1. intermetallic BaScSn in P4/nmm, tetragonal: r²SCAN lattice constant a 5.051 Å, lattice constant c 8.052 Å, density 4.867 g/cm³, mean distance to the nearest neighbour 3.222 Å, shortest distance between two atoms 2.980 Å
2. titanium cobalt palladium arsenide Ti3Co2Pd2As4 in Pm, monoclinic: r²SCAN lattice constant a 6.263 Å, lattice constant b 3.777 Å, lattice constant c 7.180 Å
3. Ta2WN3 in P3: r²SCAN lattice constant a 5.168 Å, lattice constant c 2.903 Å
4. intermetallic MoPt3 in P4/mmm, tetragonal: r²SCAN lattice constant a 2.755 Å, lattice constant c 8.014 Å [experimental value: a = 3.897, c = 3.936 Å]
5. lanthanum iridium germanide La2IrGe3 in P6/mmm, hexagonal, Pd_Ir, 1 in 4: r²SCAN lattice constant a 8.560 Å, lattice constant c 4.353 Å, mean distance from the doped site to its 3 nearest neighbours 2.468 Å, change in volume per atom 0.244 %
6. Sr2Ir4InGe3 in C222, Cu substituting for Ge (4-fold site), 1 in 9: r²SCAN lattice constant a 6.031 Å, lattice constant b 6.024 Å, lattice constant c 10.68 Å, mean distance from the doped site to its 4 nearest neighbours 2.793 Å, change in volume per atom -0.444 %
7. Sb2STe2 in R3m, rhombohedral, Bi_Te (6-fold site), under +1.2% of biaxial strain in the (0001) plane, 7.14% Bi: rev-vdW-DF2 lattice constant a 4.234 Å, lattice constant c 28.81 Å, mean distance from the doped site to its 6 nearest neighbours 3.165 Å, change in volume per atom 0.335 %
8. Sn3TeSe3 in P21/m, monoclinic: r²SCAN lattice constant a 8.952 Å, lattice constant b 4.060 Å, lattice constant c 11.68 Å, density 5.643 g/cm³, mean distance to the nearest neighbour 2.791 Å, β of the conventional cell 92.22 °
9. yttrium palladium arsenide YPdAs in Pnma, orthorhombic: r²SCAN lattice constant a 7.067 Å, lattice constant b 4.124 Å, lattice constant c 7.919 Å, density 7.779 g/cm³, mean distance to the nearest neighbour 2.717 Å, shortest distance between two atoms 2.619 Å
10. Y8C3N in R-3m, rhombohedral: r²SCAN lattice constant a 7.179 Å, lattice constant c 18.17 Å, density 4.677 g/cm³, mean distance to the nearest neighbour 2.470 Å, mean distance from Y to its 3 nearest neighbours 2.473 Å
11. intermetallic ZnInGa3 in P1, triclinic, Ag_Zn, 1 in 5: r²SCAN lattice constant a 4.090 Å, lattice constant b 4.091 Å, lattice constant c 6.503 Å, mean distance from the doped site to its 5 nearest neighbours 2.664 Å, change in volume per atom 0.237 %
12. Cu2CdSiS4 in Pmn21, orthorhombic, Zn_Cd, 1 in 4: r²SCAN lattice constant a 7.533 Å, lattice constant b 6.436 Å, lattice constant c 6.208 Å, mean distance from the doped site to its 4 nearest neighbours 2.375 Å, change in volume per atom -1.560 %